Calculated properties

- ordered AlIn1.5Ga0.5NAs2 [Cm]: DFT-PBEsol (remark: doubtful: the cell and its end members may not have kept one structure) ΔE_mix vs. Cm In5GaN2As4 and Cm Al5GaN2As4 64.99 meV/atom